- BiSb3Se2TeS3, ultrathin sheet: PET-OMAD-S (machine-learned potential) energy of mixing from BiSb3Se2Te4 and BiSb3Se2S4 as such sheets 5.306 meV/atom
- BiSb3Se2Te3S, ultrathin sheet: PBE (remark: doubtful: it includes the strain energy of another functional's geometry) energy of mixing from BiSb3Se2Te4 and BiSb3Se2S4 as such sheets 8.367 meV/atom